First-principles data

According to LAK, a Mo substitutional on Ta (site 3 of 3) in NbTaN2 (space group #156) (Mo doping level: 16.7%) has a DOS within ~0.4 eV of E_F of 0.214 states/eV per atom.
According to DFT (PBE), a neutral Si vacancy (site 1 of 4) in HfZr2TiSi4 (space group Pm) (32-atom cell) has a DOS within ~0.4 eV of E_F of 0.481 states/eV per atom.
At the r2SCAN+D3(BJ) level, a Br substitutional on Se (site 6 of 7) in Pt3TiSSe7 (space group #6) (Br doping level: 14.3%) shows a DOS within ~0.4 eV of E_F of 0.313 states/eV per atom.
At the r2SCAN meta-GGA level, Ga6Mn2Zr3 (space group #59) shows a DOS within ~0.4 eV of E_F of 0.475 states/eV per atom, a spin polarization ratio near the Fermi energy of -15.82 % and a maximum atom-resolved spin moment of 2.818 Bohr magnetons.
According to DFT (PBEsol), Ga2B2N2SbAs (space group #6) has a DOS within ~0.4 eV of E_F of 0.074 states/eV per atom and an E_mix (ref. GaBNAs and GaBNSb, both Pmn21) of 27.66 meV per atom.
According to GFN1-xTB (tight binding), an As substitutional on C (site 4 of 4) in SnSi5C4Ge2 (space group #156) (site fraction 1/12) has a DOS within ~0.4 eV of E_F of 0.131 states/eV per atom.
At the vdW-DF-C09 level, GaMnGe (space group #129) shows a DOS within ~0.4 eV of E_F of 0.574 states/eV per atom, a spin polarization ratio near the Fermi energy of -17.41 % and a maximum atom-resolved spin moment of 2.028 Bohr magnetons. Measurements on it find an ordered moment of 1.66 μB (Cu2Sb type, for Mn, M(I) site).
At the DFT (PBE) level, a neutral vacancy on the Se sublattice (next to 1 Ga and 3 In) in Ga2InScSe6 (space group #164) (40-atom host supercell) shows a DOS within ~0.4 eV of E_F of 0.295 states/eV per atom.